DFT results

[rev-vdW-DF2] monatomic hydrogen adsorbed on the (10-15) facet of Ru after adsorption of ethyl-Cp groups to an areal density of 2.4 nm⁻², 1.69 nm² of surface per periodic cell: shortest bond from adsorbate H to surface Ru = 1.88 Å
[RPBE] SiH3 on an initially clean (110) surface of RuAl, intact molecule, surface coverage 1.00 nm^-2 (remark: partly dissociated, with a bond stretched by over 18%; at best metastable, as a reacted form is lower in r2SCAN+rVV10): shortest bond from adsorbate H to surface Ru = 1.71 Å